DFT results

When a pair made of a Sn substitutional and a C interstitial defect in Si (charge 0, Cs symmetry, local vibrational mode: the 2nd highest of 3) is calculated with RPBE at r2SCAN's lattice, the harmonic frequency calculated in the 64-atom host supercell with one k-point is 851 1/cm. When the band of the Si-O stretch of OH bonded to Si (the 2nd highest in wavenumber of 3 such; one mode per cell) at the reacting site after the step O-SiHCl2* + H2O → O-SiHCl(OH)* + HCl (earlier: SiHCl3 binds at O-H and loses Cl as HCl) on a-SiO2 (4.1 OH/nm²) (1.5 nm² cell) is calculated with r2SCAN+rVV10 (remark: such values missed their lab check in r2SCAN+rVV10; one small patch, and a learned potential made the glass; the product may have lower forms), the harm. freq. is 985 1/cm. When the band of the skeletal bend at Si bonded to two C, N and O (mixed with the Hf-O stretch of O bonded to Hf and Si; the higher in wavenumber of 2 such; one mode per cell) at the reacting site after the step O-H* + SiMe2(NMe2)2 → O-SiMe2(NMe2)* + HNMe2 on hydroxylated monoclinic HfO2(-111), with 2.3 terminal OH and 2.3 bridging OH per nm² (1.3 nm² cell) is calculated with DFT (PBEsol) (remark: such values missed their lab check in r2SCAN+rVV10; the product may have lower forms; less sure, as it couples to atoms that were held), the harm. freq. is 473 1/cm. We ran r2SCAN+rVV10 on the band of the antisymmetric C-H stretch of CH3 bonded to C (6 modes per cell) at the reacting site after the step N-H* + Hf(NEtMe)4 → N-Hf(NEtMe)3* + HNEtMe on AlN(10-10) with 1 ML NH2 atop surface Al and 1 ML H atop surface N (one per site) (0.9 nm² cell) (remark: noisy force constants; the product may have lower forms) and found that its harmonic band position averaged over modes with intensities as weights is 3091 1/cm, its fundamental frequency in the Morse oscillator model is 2963 1/cm and its harmonic wavenumber ν̃ of the deuterated analogue (D instead of H) is 2288 1/cm. When a C-for-O substitution in bixbyite In2O3 (charge +2, C1 symmetry, local vibrational mode: the 3rd highest of 3) is calculated with PBEsol at r2SCAN's lattice (remark: its lab check passed, but had no case like this), the harm. freq. is 832 1/cm. We ran RPBE at r2SCAN's lattice on a vacancy of N next to interstitial H in beta-Si3N4 in P63/m (charge -3, Cs symmetry, local vibrational mode: the highest of 2, mainly a stretch of Si-H) and found that its harm. freq. is 1699 1/cm. We ran ωB97X-D3(BJ) on gaseous AsF2 (name: arsenic difluoride) and found that its harmonic normal-mode frequency no. 1 of 3 counted from the lowest is 271 1/cm, its harmonic normal-mode frequency no. 2 of 3 counted from the lowest is 693 1/cm and its harmonic normal-mode frequency no. 3 of 3 counted from the lowest is 726 1/cm. We ran RPBE at r2SCAN's lattice on a pair made of a H interstitial defect and a N interstitial defect in 4H-SiC (4H polytype, charge 0, Cs symmetry, local vibrational mode: the 2nd highest of 8, a bend or wag of H across its bond to C) and found that its harm. freq. is 1469 1/cm. We ran rev-vdW-DF2 on the band of the O-H stretch of OH bonded to Ge and Hf (one mode per cell) at the reacting site after the step O-H* + HfCl4 → O-HfCl3* + HCl on Ge(100)-(2×1), with one OH and one H on each dimer, and every OH on the same side of the row (1.3 nm² cell) (remark: the product may have lower forms) and found that its harm. freq. is 3501 1/cm.